LAK on r2SCAN geometries run on amorphous Ga-Zn mixed oxide with a molar Ga-to-Zn ratio of 2:1, O atom (bonded to 1 Ga and 2 Zn; 2.82 Å from the defect) at an O vacancy (charge +2; the missing O was bonded to 2 Ga and 1 Zn; nearest metals Ga at 1.8 Å, Zn at 2.3 Å, Ga at 2.4 Å, Ga at 3.1 Å and Ga at 3.1 Å) (remark: such values missed their lab check; a learned potential made the glass) finished: quadrupole coupling C_Q of ¹⁷O = 4.11 MHz
HSE06 on r2SCAN geometries run on amorphous InGaZnO4 (cooled at 270 K/ps), O atom (bonded to 1 In, 2 Ga and 1 Zn; 3.34 Å from the defect) at an O vacancy with one H 2.7 Å away (charge -1; as H on metal; the missing O was bonded to 1 In, 1 Ga and 1 Zn; the metals nearest to the vacant site are In at 1.3 Å, Ga at 1.6 Å, Zn at 2.7 Å, In at 3.1 Å and Ga at 3.4 Å) (remark: such values missed their lab check; a learned potential made the glass; metals trap two of the electrons, and in HSE06 such forms are almost never as stable as charge +1) finished: quadrupole coupling C_Q of ¹⁷O = -1.62 MHz